First-principles data

* HfNbSn₂S₈ (P3m1, no. 156): r2SCAN+D3(BJ) unit cell dimension a 3.585 Å, lattice parameter c 23.83 Å
* Ni₉SiSb₂ (P4/mmm, no. 123), neutral Sb antisite on the Si site, 48-atom cell, chemical potentials of the pure elements: SevenNet-0 (machine-learned potential) defect formation energy 1.18 eV
* MnRuCoSn (F-43m): DFT-r2SCAN lowest zone-center optical phonon frequency (negative if imaginary) 184.9 cm⁻¹
* Zn₂GeSi₂O₈ (C2/m, no. 12): DFT-r2SCAN avg. distance from Zn to its 6 NNs 2.126 Å
* titanium dichloride, substitutional vanadium on the Ti site in a sheet, 1 out of 12: DFT-HSE06 (remark: doubtful) electron affinity (EA) 4.07 eV
* Ba₄Cu₃ (C2/m, no. 12): DFT-PBEsol bulk modulus B 18 GPa
* Sn₄Hg₂S₃Te₃ (Pm, no. 6): mBJ optical transition energy (median) 2.594 eV
* MgPt₂Si₂ (100) surface (C2/m, no. 12), film thickness 9.9 Å: HISS (remark: doubtful: it includes the strain energy of another functional's geometry) E_surf 1.46 J/m^2